{"formula": "clean (110) surface of tungsten in comparison with amorphous SiO2 bearing 4.1 OH per square nanometer", "case": "initial uptake of (cyclopentadienyl)tris(dimethylamido)hafnium with no inhibitor, P_prec = 10 Pa", "xc": "transition-state theory on rev-vdW-DF2//r2SCAN+rVV10 (no better than guessing on published processes)", "remark": "this method missed its lab check on sticking probabilities; first steps on ideal surfaces, not a film's selectivity; one patch of a glass that a learned potential made; the slab has a lower form; this approach missed its lab check on selectivity; uptake on W(110) may be too high", "log10 of the uptake rate on W(110) over that on SiO2 (150 °C)": 0.0, "log10 of the uptake rate on W(110) over that on SiO2 (250 °C)": 0.0, "log10 of the uptake rate on W(110) over that on SiO2 (350 °C)": 0.0}